Calculated properties

Task: estimate the r²SCAN result for the (041) surface of Ti3Rh5 (Pbam) (remark: on (041), with the saddle 0.74 eV below the gas).
Answer: Ea(H2O(g) dissociative adsorption, r2SCAN) 0.00 eV

Task: estimate the r2SCAN+rVV10 result for Rb4ZrTe4 (P42/nmc).
Answer: enthalpy of formation -1.2 eV atom⁻¹

Task: estimate the GGA-PBEsol result for Ba15Hf16GeO48 (R3m, No. 160).
Answer: density 8.32 g/cm^3 and energy relative to competing phases 15 meV/atom

Q: What does r²SCAN give for MnSi15N32 (R-3, No. 148) (remark: the magnetic order is undecided)?
A: The net magnetization is 0.1 μB per atom.

Task: estimate the r²SCAN result for the PrRhIn2 (130) surface (Cmcm, No. 63).
Answer: E_surf 1.0 J/m2

Task: estimate the QSGW result for Sr3(BO3)P (P63/mmc, No. 194).
Answer: QSGW direct band gap 4.32 eV

Task: estimate the r²SCAN result for Fe6BP (C2).
Answer: density 7.33 g/cm^3, energy relative to competing phases 21 meV/atom, E_coh 4.90 eV atom⁻¹ and N(EF) 0.53 per eV per atom

Q: What does r²SCAN give for Hf5Si3N (P63/mcm)?
A: The density is 11.30 g/cm^3, the energy relative to competing phases is -15 meV/atom, the E_coh is 6.72 eV atom⁻¹ and the N(EF) is 0.30 per eV per atom.

Task: estimate the r²SCAN result for NaPd3B (Pm-3m).
Answer: enthalpy of formation -0.3 eV atom⁻¹

Task: estimate the the study of adsorption in HSE06+D4 (starting from r2SCAN's structures) result for the (111) surface of Mg3Ga (Pm-3m).
Answer: ΔE_Cl* (HSE06+D4) -2.11 eV

Q: What does r²SCAN give for the inverse spinel NFO (110) surface (Imma, No. 74)?
A: The E_ads of CH3 (r2SCAN) is 0.22 eV.

Q: What does r2SCAN+rVV10 give for LiGe3SbTe5 (Cm) (no spin)?
A: The cell volume per atom is 28 Å³/atom.

Q: What does HSE06 give for K16PbSi7Se8S16 (Cm, No. 8)?
A: The calculated electronic band gap is 2.3 eV.

Task: estimate the r2SCAN+rVV10 result for Li6CdBi5 (P2/m).
Answer: cell volume per atom 23 Å³/atom

Q: What does r2SCAN+rVV10 give for Sr3B2N4 (Pm-3m, No. 221)?
A: The enthalpy of formation is -1.3 eV atom⁻¹.

Q: What does r²SCAN give for VS4I (C2/c, No. 15)?
A: The fraction of the Wulff shape covered by the predominant {hkl} family is 55 %.

Q: What does r²SCAN give for Si2Te (Pmmn, No. 59)?
A: The bulk modulus K is 30 GPa.

Q: What does r2SCAN+rVV10 give for Hf3Ni3Sb4 (I-43d)?
A: The shear modulus G is 75 GPa and the modulus of elasticity in tension is 190 GPa.

Q: What does HSE06 give for CsPt2Se3 (R-3m, No. 166)?
A: The calculated smallest valence-to-conduction band separation at the same k-point is 1.76 eV and the calculated Eg^SOC is 1.59 eV.

Q: What does r²SCAN give for the ordered Hf0.25Zr0.75O2 (112) surface (P-1, No. 2)?
A: The ionization potential is 6.8 eV.

Task: estimate the r²SCAN result for the MgZnSnO4 (001) surface (P4322, No. 95) (remark: may be polar).
Answer: E_surf 1.8 J/m2

Q: What does r²SCAN give for the Sc2SbS (210) surface (Pnma, No. 62)?
A: The E_surf is 1.0 J/m2.

Q: What does r²SCAN give for the Pd5Te2 (001) surface (C2/m, No. 12)?
A: The work function Φ is 4.9 eV.

Task: estimate the r²SCAN result for the HfVTc (011) surface (Imma, No. 74).
Answer: E_surf 3.0 J/m2